We ran DFT-r2SCAN on the (0 1 0) surface plane of Hf₂Mo₃Si₄ in P2₁/c (13.4 Å slab) and found that its nearest-neighbor distance averaged over all atoms is 2.515 angstrom, its z_max − z_min of the slab's atomic positions is 11.91 angstrom and its shortest interatomic distance is 2.376 angstrom.
We ran DFT (LDA) on substitutional zinc on the gallium site (Zn_Ga) (site 2 of 4) in ordered Ga₀.₅Al₀.₅Te₀.₁₂₅Se₀.₈₇₅ in P3m1 (site fraction 1/16) (remark: doubtful: it includes the strain energy of another functional's geometry) and found that its substitutional energy is 0.78 eV.
We ran HSE12s on the (11-20) surface plane of LaNiCuGa in R3m (4.2 Å slab) and found that its N(E) within ~0.2 eV of EF is 0.818 states/eV per atom.
When a neutral H vacancy (12-fold site) in GdH3 in P-3c1 (24-atom cell) is calculated with SOGGA, the N(E) within ~0.4 eV of EF is 0.144 states/eV per atom, the total magnetization of the cell is 42.81 μB and the maximum site-projected spin moment is 6.879 μB.
When the (1 0 0) surface plane of ordered In₀.₈Ga₀.₂P₀.₄As₀.₆ in C2 (18.7 Å slab) is calculated with DFT-r2SCAN, the surface formation energy is 0.95 J/m2.
When a neutral niobium-site vacancy (V_Nb) in TaNb₂Mo₂Si₁₀ in Fmmm (supercell size: 45 atoms) is calculated with DFT-PBEsol, the N(E) within ~0.4 eV of EF is 0.346 states/eV per atom.
When Si2GeO6 in C2 is calculated with DFT (LDA), the excess enthalpy over a mechanical mixture of P3221 SiO₂ and P3221 GeO₂ is 9.795 meV/atom.
When Co₃Ag₂Al in C2/m is calculated with DFT-PBEsol, the mean atomic volume is 13.1 Å3/atom.
We ran MS-B86bl on neutral interstitial carbon (Cᵢ) in HfPd₁₄Al in P4/mmm (supercell size: 32 atoms) and found that its N(E) within ~0.4 eV of EF is 0.857 states/eV per atom.
When Si substituting for As in Ag2ZnAsS4 in I-4 (1 in 4) is calculated with DFT-r2SCAN, the a is 5.804 angstrom, the unit-cell edge length c is 10.38 angstrom, the average of the 4 shortest interatomic distances from the doping site is 2.146 angstrom and the relative change in volume per atom is -1.713 %.
We ran DFT-PBEsol on substitutional aluminum on the tin site (Al_Sn) (site 2 of 2) in ordered Sn₀.₃₇₅Si₀.₆₂₅ in P-4m2 (site fraction 1/12) and found that its calculated HOMO-LUMO gap is 0.000 eV.
We ran HSE12s on ordered AgInTe₀.₂₅Se₁.₇₅ in P1 and found that its calculated energy gap is 0.62 eV.
When substitutional nitrogen on the oxygen site (N_O) (site 4 of 4) in haradaite (SrVSi₂O₇) (site fraction 1/28) is calculated with DFT-HSE06, the substitutional energy is 4.22 eV.
We ran DFT-r2SCAN on substitutional cobalt on the magnesium site (Co_Mg) in MgZr₂N₃ in Pnma (site fraction 1/8) and found that its N(E) within ~0.4 eV of EF is 0.170 states/eV per atom, its spin polarization ratio near the Fermi energy is -4.93 %, its total magnetization of the cell is 2.33 μB and its maximum site-projected spin moment is 2.088 μB.
We ran rev-vdW-DF2+SOC on a (001) film of VCuAl (about 8 Å thick) and found that its WF is 4.73 eV.
When MnIr₂Al₃ in P4/mmm is calculated with SevenNet-l3i5 (machine-learned potential), the elastic stiffness c44 is 88.82 GPa, the Poisson's ratio from the Hill-averaged bulk and shear moduli is 0.353, the polycrystalline P-wave velocity is 4.207 km/s, the polycrystalline transverse sound velocity is 2.006 km/s and the θD from elastic constants is 281.8 K.